[DFT-HSE06] Mg2Ga in P31c, Si substituting for Ga (9-fold site), 1 in 18 (remark: doubtful: it includes the strain energy of another functional's geometry): substitutional energy = 0.31 eV
[HISS] NaPt3O4 in Pm-3n: D(E) averaged from about 0.4 eV below to about 0.4 eV above E_F = 0.102 states/eV per atom
[BLYP] L12 CrCo3: magnetization M = 0.00 μB/atom
[DFT-PBEsol] trigonal TaNb2WCo8 in P3m1, no. 156, neutral Co vacancy (site 2 of 4), supercell size: 36 atoms: D(E) averaged from about 0.4 eV below to about 0.4 eV above E_F = 1.473 states/eV per atom, electron spin polarization in an energy window around E_F = -6.50 %, total magnetic moment per cell = 6.091 μB, largest local magnetic moment (spin contribution) = 0.721 μB
[HISS] ZrTeS4, neutral Te antisite on the Zr site in a sheet, supercell size: 36 atoms: ionisation energy = 6.71 eV
[SevenNet-l3i5 (machine-learned potential)] tetragonal Mn3Fe4 in I4mm, no. 107: formation enthalpy = -0.03 eV/atom
[HSE06+D3(BJ)] rhombohedral TiZrTaSe6 in R3, no. 146, 2D form, 1-layer-thick film: work function = 5.05 eV
[DFT-r2SCAN] hexagonal BaCa3Pd in P6_3/mmc, no. 194, (10-10) slab, 21.1 Å thick (remark: doubtful): D(E) averaged from about 0.2 eV below to about 0.2 eV above E_F = 0.910 states/eV per atom
[r2SCAN+D3(BJ)] ZrNbI6 in C2/m: D(E) averaged from about 0.4 eV below to about 0.4 eV above E_F = 0.689 states/eV per atom
[DFT-PBEsol] TiCoNiCu, (110) thin film, about 8 Å thick, with aluminum in place of the outermost copper: D(E) averaged from about 0.2 eV below to about 0.2 eV above E_F = 0.496 states/eV per atom
[r2SCAN+D3(BJ)] triclinic CuC4NH3I in P-1, no. 2, substitutional Au impurity at the Cu site, on 1 of 4 sublattice sites: unit-cell parameter a = 4.332 Å, unit cell dimension b = 7.448 Å, length of lattice vector c = 8.992 Å, average distance from the impurity site to its closest neighbour = 2.109 Å, relative change in volume per atom = 2.776 %
[r2SCAN+D3(BJ)] BeZnSe2 in Pna21, Bi substituting for Se (site 1 of 2), 1 in 16 (remark: doubtful: it includes the strain energy of another functional's geometry): substitutional energy = 3.78 eV
[DFT-PBEsol] trigonal Mg3Y2Au4 in P-3m1, no. 164, (10-10) slab, 8.2 Å thick (remark: doubtful: the cells may differ in a second way, such as a distortion that only some of them made, so their differences needn't come from the stated change): D(E) averaged from about 0.2 eV below to about 0.2 eV above E_F = 0.521 states/eV per atom
[DFT-HSE06] hexagonal Zr3MnAl3Si2 in P-62m, no. 189, neutral Mn antisite on the Si site, supercell size: 27 atoms: D(E) averaged from about 0.4 eV below to about 0.4 eV above E_F = 0.354 states/eV per atom
[DFT (LDA)] Sn5Ge3Si4 in Pm, P substituting for Si (next to 2 Ge and 2 Si), 1 in 8: D(E) averaged from about 0.4 eV below to about 0.4 eV above E_F = 0.158 states/eV per atom
[r2SCAN+D3(BJ)] monoclinic Ca5ZnO6 in C2/m, no. 12, (0 1 0) slab, 14.9 Å thick: E_vac − E_CBM = 1.07 eV
[DFT (LDA)] Ag2SiTe3 in Imm2: formation enthalpy = 0.01 eV/atom
[r2SCAN+rVV10] trigonal Y3Pd2Zn in P-3m1, no. 164, (10-10) slab, 12.8 Å thick: calculated band gap = 0.00 eV
[DFT-HSE06] LaZn3N3 in P63/mmc, Ga substituting for Zn (4-fold site), 1 in 18 (remark: doubtful): total magnetic moment per cell = 1 μB
[DFT-r2SCAN] orthorhombic Hf2AlSi2 in Immm, no. 71, (1 0 0) slab, 3.8 Å thick (remark: doubtful: the cells may differ in a second way, such as a distortion that only some of them made, so their differences needn't come from the stated change): surface energy σ = 1.80 J m-2
[PET-OMat-S (machine-learned potential)] tetragonal Hf2Ir2Co2InAl in P-4m2, no. 115, substitutional Zn impurity at the Co site, on 1 of 8 sublattice sites: substitutional energy = 0.62 eV
[DFT-PBEsol] rhombohedral PdAu8Zn6 in R-3, no. 148, (0001) slab, 10.6 Å thick: calculated band gap = 0.00 eV
[vdW-DF2] monoclinic HfCr2Al5 in C2/m, no. 12, substitutional Y impurity at the Hf site, on 1 of 4 sublattice sites: D(E) averaged from about 0.4 eV below to about 0.4 eV above E_F = 0.743 states/eV per atom, electron spin polarization in an energy window around E_F = 22.84 %, total magnetic moment per cell = 19.97 μB, largest local magnetic moment (spin contribution) = 2.691 μB
[DFT-PBEsol] tetragonal SrMgPdSi2 in I-4m2, no. 119, neutral Pd vacancy, supercell size: 25 atoms: D(E) averaged from about 0.4 eV below to about 0.4 eV above E_F = 0.331 states/eV per atom